Calculated properties

| Crystal | Space group | System | Theory | Remark | Result |
|---|---|---|---|---|---|
| quartz (SiO2) | P3221 | O monovacancy neighboring an O monovacancy (V_O–V_O), charge -1, spin 1/2, about C2 symmetry, nucleus: Si with 3 O at 1.66 to 1.68 Å and 1 Si at 2.53 Å, 2.53 Å from the atom with the most spin, mean of 2 alike | r2SCAN on HSE06 geometries | the isotropic part lacks core polarization | isotropic ²⁹Si hyperfine parameter A_iso -512 MHz; anisotropic ²⁹Si hyperfine constant b (A∥ = a + 2b) -19.6 MHz |
| ZnSe | F-43m | Frank partial at the edge of an interstitial-type faulted loop, b = 1/3⟨111⟩, line direction ⟨110⟩, stacking fault on (111), lowest-energy core structure found, dislocation dipole array with core separation 20 Å | r2SCAN meta-GGA | not checked against measurements | minimum bond angle at the Se core 75 degrees; max. bond angle, Se dislocation core 159 degrees; lower bound of the signed atomic volume change (Voronoi, vs. bulk) at the selenium core -7.0 %; max. ΔV/V_bulk of the atomic Voronoi cells at the Se core 13.5 % |
| NH2/NH-terminated amorphous Si3N4 (4.3 NH2/nm², 4.3 NH/nm²) | - | reaction Ru(dmbd)(CO)3 → Ru(dmbd)(CO)2* + CO (Ru(dmbd)(CO)3 = tricarbonyl(2,3-dimethylbutadiene)ruthenium) at a full inhibitor layer of acetylacetone (enol) (bound by Hacac + NH2* → C5H7O2* + NH3; 3.4 per nm²), less one molecule per cell,, cell footprint 1.16 nm² | r2SCAN+rVV10 | not checked against measurements; a spectator ligand has slipped on or left its metal; its edge-sharing tetrahedra may be unusually reactive; one patch of a glass that a learned potential made; the slab has a lower form | reaction energy from the separated reactants to the separated products 2.25 eV |
| Be/Ti co-substituted wurtzite GaN with cation-site fractions of 12.5% Be and 12.5% Ti | - | zero stress, one Ga36Be6Ti6N48 special quasirandom structure (SQS) | r2SCAN+rVV10 | - | mean Born effective charge of nitrogen at right angles to the c axis -2.69 e; mean Born effective charge of nitrogen parallel to the c axis -2.87 e |
| polar orthorhombic ZrO2 (space group 29) with cation-site Be at 3.12% and compensating O vacancies on 1.56% of the O sublattice | - | cell and ions relaxed to zero stress, single Zr31BeO63 SQS cell, single-domain state, 1 along the long axis, 3 along P measured from the fluorite phase | r2SCAN meta-GGA | not checked against measurements | piezoelectric constant e33 -2.13 C m⁻²; piezoelectric constant e31 -1.77 C m⁻²; piezoelectric constant e32 -2.21 C m⁻²; piezoelectric constant e15 -0.06 C m⁻²; piezoelectric constant e24 0.73 C m⁻² |
| Ru(CH3C(CH)C(CH2)CH3)* on Ru(0001) | - | - | rev-vdW-DF2 | - | net atoms-in-molecules (AIM) charge of the adsorbate -0.39 e; adsorbate-induced work function change, one adsorbate per 1.02 nm² -0.92 eV; highest harmonic vibrational frequency of the adsorbate 3087 cm-1 |
| CH2CO* → CH2* + CO* reaction on nickel-terminated δ-Ni2Si(100) (axes b < a < c) | - | - | rev-vdW-DF2 | not checked against measurements | reaction energy with each species adsorbed separately -0.52 eV |
| substitutional nitrogen impurity (N_O) in amorphous In-Ga-Zn-O of composition In:Ga:Zn = 1:1:2 | - | at EF = E_CBM, against ½N2 and ½O2 | r2SCAN meta-GGA | a learned potential made the glass; not checked against measurements, and a related check on crystals missed; a single hole may be bound too weakly | formation energy spread (1σ) over sites at charge 0 0.18 eV |
| InGaZnO4 | P2/m | Zn-on-In antisite defect (Zn_In), cation-ordered model, 6-fold O-coordinated In site, mean neighbour distance 2.19 Å, spin moment 2 μB at charge +1 and 1 μB at charge 0 | DD-r2SCAN | - | ΔQ (+1/0) 4.73 amu^½ Å; peak atomic displacement for the +1/0 charge-state pair 0.38 Å |
| W2N | I41/amd | randomly placed Si atoms on W sites, 3.1 per 100 lattice sites, or 5% of the W sites | DFT (PBEsol) | many defects may have changed form on relaxing | N(EF) 0.48 states/(eV atom) |
| a shorted capacitor of wurtzite Al0.67Sc0.33N (0001) between Ti-ended TiN(111) electrodes | - | 8 cation planes thick, ordered alloy with zigzag chains of the rarer cation, rock-salt TiN strained to fit the film, single domain, with 1/3 N added for each outermost cation at its top interface, polarized toward the top interface | PBEsol on r2SCAN+rVV10 geometries | not checked against measurements; the electrode is strained by up to 5.6%; includes any change in the interface's reconstruction | excess-N formation energy E_f relative to the stoichiometric interface (μN from N2 at 0 K, uncorrected) -2.08 eV per N added |
| Re2C | P63/mmc | r2SCAN-optimized geometry | r2SCAN + spin-orbit coupling + Boltzmann transport with a constant relaxation time | the same calculation in r2SCAN missed its lab check on Hall coefficients for a constant mean free path; so anisotropic that a polycrystal's value can lie far from the mean | ordinary RH (B ∥ a, B → 0, 295 K) 0.779 ×10⁻¹⁰ m³/C; low-field ordinary Hall coefficient RH at 295 K for B ∥ c -2.38 ×10⁻¹⁰ m³/C; low-field ordinary Hall constant at 295 K, averaged over field directions (positive if hole-like) -0.272 ×10⁻¹⁰ m³/C |
| the reaction CHCHNH* → CHCHN* + H* on Al/Ni-terminated NiAl(110) | - | - | optB88-vdW//rev-vdW-DF2 | the same calculation in rev-vdW-DF2 missed its lab check | barrier height from the adsorbed reactant to the transition state 1.40 eV |
| gas-phase reaction LaCp3(NH3) → LaCp3 + NH3 | - | - | a collision-limit estimate on ωB97M-V//PBE0-D3(BJ) | not checked against measurements | upper bound on log10(k∞/s⁻¹) at 200 °C 8.3; upper bound on log10(k∞/s⁻¹) at 300 °C 9.7; upper bound on log10(k∞/s⁻¹) at 400 °C 10.7 |
| SiH4 adsorbed on fluorinated α-Al2O3(1-102), with 8.2 terminal F and 8.2 bridging F per nm² | - | coverage 0.82 per nm², intact | HSE06-D3//r2SCAN+rVV10 | not checked against measurements; the surface is metastable, as it has a lower form | adsorbate binding energy Eb (more negative = stronger binding) -0.24 eV |
| TaN | P-6m2 | WC structure, under uniaxial compressive stress along [0001] | r2SCAN meta-GGA | not checked against measurements; approximate; only a few wavevectors were tested | ideal strength (true stress, limited by phonon instability) 269.8 GPa; critical engineering compressive strain εc for the first lattice instability 20.0 % |
| bare W(110) substrate | - | ordered monolayer of the phosphonic acid C4H11O3P (R-PO(OH)2 → RPO3* + H2, R = butyl), 4.72 molecules/nm², 1 per cell | rev-vdW-DF2 | this kind of calculation missed its lab check | monolayer thickness (top atom of the uncoated surface to top atom of the molecules, excluding H) 7.2 Å |
| Zr | P63/mmc | O bound to a monovacancy, O neighboring 5 Zr, incl. vacancy formation, μ_O from H2O with H2 as product | r2SCAN+rVV10 on rescaled r2SCAN geometries | not checked against measurements; a site further from the vacancy may bind it more | solution energy E_sol excluding zero-point energy -1.26 eV; ZPE-corrected solution energy (ZPE from r2SCAN) -1.50 eV |
| H-passivated Si(110) | - | reaction H* + H* → H2(g) (recombinative desorption) at two bonded surface atoms (Ge-H and Ge-H), cell cross-section 1.25 nm² parallel to the surface | HSE06-D3(BJ)//r2SCAN+rVV10 | r2SCAN+rVV10 missed its lab check on barriers; a higher saddle may lie on the way; other bonds change too; the surface rearranged as it relaxed | energy barrier 2.51 eV; ΔE‡_rev (adsorbed products) 1.07 eV |
| gas-phase dissociative ionization e⁻ + Ru(MeCp)H → Ru(MeCp)⁺ + H + 2 e⁻ | - | - | B2GP-PLYP-D3(BJ)//ωB97X-D3(BJ) | not checked against measurements | thermochemical threshold at 0 K 8.62 eV |
| Pca2₁ Hf0.5Zr0.5O2 | - | (111) film, +2% biaxial strain, one Hf16Zr16O64 SQS | r2SCAN+rVV10 | - | average volume per cation 34.28 Å^3; average anion off-centering along the polar direction, relative to the fluorite sites 0.267 Å; average in-plane stress (positive = tensile, negative = compressive) 6.8 GPa |
| amorphous TiO2 with 4.1 OH per nm² | - | reaction O-H* + Hf(NMe2)4 → O-Hf(NMe2)3* + HNMe2 (Hf(NMe2)4 = tetrakis(dimethylamido)hafnium) at a full inhibitor layer of trimethoxy(propyl)silane (bound by Si(nPr)(OMe)3 + H* → SiC5H13O2* + CH4O; 2.0 per nm²), less one molecule per cell,, 1.46 nm² cell, gas at 10 Pa | transition-state theory on rev-vdW-DF2//r2SCAN+rVV10 | not checked against measurements; from a constrained structure, not a true saddle; one patch of a glass that a learned potential made; with estimated vibrations | log₁₀ of the net reaction rate per surface site (s⁻¹) at 150 °C, side reactions ignored 1.2; log₁₀ of the net reaction rate per surface site (s⁻¹) at 250 °C, side reactions ignored -0.2; log₁₀ of the net reaction rate per surface site (s⁻¹) at 350 °C, side reactions ignored -1.1 |
| HCl* → Cl* + H* on I-precovered Rh(111) (6.0 I/nm²) | - | 1.01 nm² of surface per periodic cell | r2SCAN+rVV10//rev-vdW-DF2 | the same calculation in rev-vdW-DF2 missed its lab check on clean surfaces' barriers; any barrier to entering the layer is left out; the slab's lower magnetic state isn't used | transition-state energy relative to the gas-phase reactant -0.37 eV |
| wurtzite BeO | P63mc | Li on Be's site, in its lowest form at each charge | HSE06 hybrid DFT | not checked against measurements | lowest principal elastic dipole moment at charge -1 and EF = Ev (positive sign: defect expands the lattice) 2.5 eV; intermediate principal value of the elastic dipole tensor (positive = expansive) for charge state -1, Fermi level at the VBM 9.8 eV; largest principal elastic dipole component, q = -1, Fermi level referenced to and set at the VBM (positive sign for lattice dilation) 9.8 eV |